DFT results

an intermediate of the gas-phase protolysis TaI5 + HN(CH3)2 → Ta(N(CH3)2)I4 + HI (singlet, whose only reacting bonds are the old H-N and the new Ta-N) was studied in r2SCAN-D4//ωB97X-D3(BJ) (remark: not checked against measurements), where its enthalpy at 298 K relative to the separated reactants equals 0.1 kJ/mol.
Within r2SCAN-D4//ωB97X-D3(BJ), the product-side complex in the gas-phase protolytic ligand exchange Ta(CH₃O)₄(OH) + H₂O → Ta(CH₃O)₃(OH)₂ + CH₃OH (singlet state) (remark: not checked against measurements) is found to have an enthalpy at 298 K relative to the separated reactants of -44.7 kJ/mol.
Within PBE0-D3(BJ)//ωB97X-D3(BJ), the entrance-channel complex of the gas-phase MoH₂Cl₃ + AlH₃ → MoH₃Cl₂ + AlH₂Cl exchange reaction (spin doublet) (remark: not checked against measurements) is found to have an enthalpy at 298 K relative to the separated reactants of -92.9 kJ/mol.
the entrance-channel complex of the gas-phase PtF₆ + SiH₂Cl₂ → PtClF₅ + SiH₂ClF exchange reaction (triplet spin state) was studied in PBE0-D3(BJ)//ωB97X-D3(BJ) (remark: not checked against measurements; strong spin-orbit coupling is left out), where its enthalpy at 298 K relative to the separated reactants equals -82.5 kJ/mol.
the reactant complex of the gas-phase ligand exchange Sc(Me-amd)Cp2 + BH3 → ScHCp2 + BH2N(C(CH3)(NCH3))(CH3) (singlet; Me-amd: N,N'-dimethylacetamidinate) was studied in PBE0-D3(BJ)//ωB97X-D3(BJ) (remark: not checked against measurements), where its enthalpy at 298 K relative to the separated reactants equals -105.8 kJ/mol.
Within PBE0-D3(BJ)//ωB97X-D3(BJ), the reactant complex of the gas-phase abstraction Co(tmeda)Cl2 + OH → Co(CH3N(CH2)CH2CH2N(CH3)CH3)Cl2 + H2O (triplet; tmeda: tetramethylethylenediamine) (remark: not checked against measurements; spin-contaminated) is found to have an enthalpy at 298 K relative to the separated reactants of -120.5 kJ/mol.
the reactant complex of the gas-phase reaction Ru(acac)2(CO) + C6H5OH → RuH(OC6H5)(acac)2(CO) (singlet; second reactant: a molecular model of a phenolic hydroxyl; surface modeled: an oxidised carbon mask, or a resist; acac: acetylacetonate) was studied in r2SCAN-D4//ωB97X-D3(BJ) (remark: not checked against measurements), where its enthalpy at 298 K relative to the separated reactants equals -78.8 kJ/mol.
Within r2SCAN-D4//ωB97X-D3(BJ), the reactant complex for gas-phase abstraction from Ga(C₂H₅)₃ by CF₃ to give Ga(CH₃CH)(C₂H₅)₂ and CHF₃ (spin doublet) (remark: not checked against measurements) is found to have an enthalpy at 298 K relative to the separated reactants of -78.1 kJ/mol.
Within r2SCAN-D4//ωB97X-D3(BJ), the product-side complex in the gas-phase protolytic ligand exchange Al(CH₃)₂Cl + HBr → Al(CH₃)₂Br + HCl (singlet state) (remark: not checked against measurements) is found to have an enthalpy at 298 K relative to the separated reactants of -27.6 kJ/mol.
Within r2SCAN-D4//ωB97X-D3(BJ), the entrance-channel complex of the gas-phase RhH₂Cl + SiH₄ → RhH₃ + SiH₃Cl exchange reaction (singlet state) (remark: not checked against measurements) is found to have an enthalpy at 298 K relative to the separated reactants of -160.2 kJ/mol.
the reactant complex of the gas-phase oxidative addition Ru(CH2CHCH2)2 + Si2H6 → Ru(CH2CHCH2)2(SiH3)2 (singlet) was studied in PBE0-D3(BJ)//ωB97X-D3(BJ) (remark: not checked against measurements), where its enthalpy at 298 K relative to the separated reactants equals -143.6 kJ/mol.
the reactant complex of the gas-phase ligand exchange WBr5 + TiCl4 → WBr4Cl + TiBrCl3 (doublet) was studied in PBE0-D3(BJ)//ωB97X-D3(BJ) (remark: not checked against measurements; strong spin-orbit coupling is left out), where its enthalpy at 298 K relative to the separated reactants equals -18.3 kJ/mol.
Within ωB97M-V//ωB97X-D3(BJ), an intermediate species in the gas-phase formation of Zr(SiF₃)F₃ from ZrF₄ and SiF₂ via insertion (spin multiplicity 1, containing both the breaking and the forming bonds) (remark: not checked against measurements) is found to have an enthalpy at 298 K relative to the separated reactants of -82.8 kJ/mol.
Within r2SCAN-D4//ωB97X-D3(BJ), the reactant complex of the gas-phase protolysis Sn(NH2)3Cl + NH3 → Sn(NH2)4 + HCl (singlet) (remark: not checked against measurements) is found to have an enthalpy at 298 K relative to the separated reactants of -31.6 kJ/mol.
the pre-reaction complex of the gas-phase protolysis Sn(CH₃O)₃Cl + CH₃OH → Sn(CH₃O)₄ + HCl (singlet state) was studied in PW6B95-D3(BJ)//ωB97X-D3(BJ) (remark: not checked against measurements), where its enthalpy at 298 K relative to the separated reactants equals -44.8 kJ/mol.
the pre-reaction complex of the gas-phase protolysis RhF₆ + CH₃OH → Rh(CH₃O)F₅ + HF (quartet state) was studied in PW6B95-D3(BJ)//ωB97X-D3(BJ) (remark: not checked against measurements), where its enthalpy at 298 K relative to the separated reactants equals -131.9 kJ/mol.
Within ωB97M-V//ωB97X-D3(BJ), the pre-reaction complex of the gas-phase protolysis Zr(NH₂)F₃ + NH₃ → Zr(NH₂)₂F₂ + HF (singlet state) (remark: not checked against measurements) is found to have an enthalpy at 298 K relative to the separated reactants of -84.7 kJ/mol.
Within PBE0-D3(BJ)//ωB97X-D3(BJ), the reactant complex of the gas-phase abstraction Rh(Me-amd)(CO)2 + CH3 → Rh(CH3NC(CH2)NCH3)(CO)2 + CH4 (doublet; Me-amd: N,N'-dimethylacetamidinate) (remark: not checked against measurements) is found to have an enthalpy at 298 K relative to the separated reactants of -7.0 kJ/mol.
the pre-reaction complex of the gas-phase protolysis HfF₄ + HN(CH₃)₂ → Hf(N(CH₃)₂)F₃ + HF (singlet state) was studied in PBE0-D3(BJ)//ωB97X-D3(BJ) (remark: not checked against measurements), where its enthalpy at 298 K relative to the separated reactants equals -111.8 kJ/mol.
Within PW6B95-D3(BJ)//ωB97X-D3(BJ), the reactant complex of the gas-phase protolysis TaH3Cp2 + HBr → TaH2Cp2Br + H2 (singlet state) (remark: not checked against measurements) is found to have an enthalpy at 298 K relative to the separated reactants of -32.4 kJ/mol.
Within PBE0-D3(BJ)//ωB97X-D3(BJ), an intermediate in the gas-phase ligand-exchange reaction BBr₃ + Al(CH₃)₂Cl → BBr₂Cl + Al(CH₃)₂Br (spin multiplicity 1, containing both the breaking and the forming bonds) (remark: not checked against measurements) is found to have an enthalpy at 298 K relative to the separated reactants of -45.7 kJ/mol.
the reactant complex (RC) of Rh(Me-amd)(CO)₂ + HBr → RhH(Me-amd)Br(CO)₂, a gas-phase oxidative addition (singlet; Me-amd: N,N'-dimethylacetamidinate) was studied in PBE0-D3(BJ)//ωB97X-D3(BJ) (remark: not checked against measurements), where its enthalpy at 298 K relative to the separated reactants equals -39.5 kJ/mol.
the product complex of the gas-phase ligand exchange Al(CH3CH(CH3)O)(CH3)2 + In(CH3)3 → Al(CH3)3 + In(CH3CH(CH3)O)(CH3)2 (singlet) was studied in PW6B95-D3(BJ)//ωB97X-D3(BJ) (remark: not checked against measurements), where its enthalpy at 298 K relative to the separated reactants equals -102.5 kJ/mol.
an intermediate of the gas-phase ligand exchange HfF4 + SnCl4 → HfClF3 + SnCl3F (singlet, with both the old and the new bonds) was studied in ωB97M-V//ωB97X-D3(BJ) (remark: not checked against measurements), where its enthalpy at 298 K relative to the separated reactants equals -32.3 kJ/mol.
an intermediate of the gas-phase oxidative addition CuI + CH4 → CuH(CH3)I (singlet, with both the old and the new bonds) was studied in PBE0-D3(BJ)//ωB97X-D3(BJ) (remark: not checked against measurements), where its enthalpy at 298 K relative to the separated reactants equals -56.9 kJ/mol.
Within r2SCAN-D4//ωB97X-D3(BJ), the reactant complex of the gas-phase ligand exchange Ni(acac)2 + Si2H6 → NiH(acac) + CH3C(O)CHC(CH3)OSiH2SiH3 (triplet; acac: acetylacetonate) (remark: not checked against measurements; a ground state's spin is unsure) is found to have an enthalpy at 298 K relative to the separated reactants of -25.6 kJ/mol.
Within ωB97M-V//ωB97X-D3(BJ), the MoI₄···CH₃OH precursor complex on the gas-phase oxidative-addition pathway to MoH(CH₃O)I₄ (triplet spin state) (remark: not checked against measurements) is found to have an enthalpy at 298 K relative to the separated reactants of -63.8 kJ/mol.
the PtCl₂(CO)···SiHCl₃ precursor complex on the gas-phase oxidative-addition pathway to PtH(SiCl₃)Cl₂(CO) (singlet state) was studied in ωB97M-V//ωB97X-D3(BJ) (remark: not checked against measurements), where its enthalpy at 298 K relative to the separated reactants equals -78.1 kJ/mol.
the pre-reaction complex of the gas-phase protolysis MoCl₄ + H₂O₂ → Mo(OOH)Cl₃ + HCl (triplet spin state) was studied in r2SCAN-D4//ωB97X-D3(BJ) (remark: not checked against measurements), where its enthalpy at 298 K relative to the separated reactants equals -59.8 kJ/mol.
Within PBE0-D3(BJ)//ωB97X-D3(BJ), the Al(CH₃)Cl₂···Ti(CH₃)Cl₃ product complex formed by gas-phase ligand exchange between Al(CH₃)₂Cl and TiCl₄ (singlet state) (remark: not checked against measurements) is found to have an enthalpy at 298 K relative to the separated reactants of -68.0 kJ/mol.
the product complex of the gas-phase ligand exchange Ir(acac)(cod) + AlCl3 → Ir(cod)Cl + Al(acac)Cl2 (singlet; acac: acetylacetonate, cod: 1,5-cyclooctadiene) was studied in PW6B95-D3(BJ)//ωB97X-D3(BJ) (remark: not checked against measurements), where its enthalpy at 298 K relative to the separated reactants equals -198.6 kJ/mol.
the reactant complex of the gas-phase abstraction Rh(Me-amd)(CO)2 + O → Rh(CH3NC(CH3)NCH2)(CO)2 + OH (triplet; Me-amd: N,N'-dimethylacetamidinate) was studied in PBE0-D3(BJ)//ωB97X-D3(BJ) (remark: not checked against measurements), where its enthalpy at 298 K relative to the separated reactants equals -97.7 kJ/mol.